Calculations on MoOI4(ads) on Mo(321) with r2SCAN+rVV10//rev-vdW-DF2 (remark: the same calculation in rev-vdW-DF2 missed its lab check on binding energies; some starts fell apart, so it may be short-lived) yield a harmonic free energy of adsorption at 10 Pa (200 °C) of -7.83 eV, a harmonic free energy of adsorption at 10 Pa (300 °C) of -7.54 eV and a harmonic free energy of adsorption at 10 Pa (400 °C) of -7.25 eV.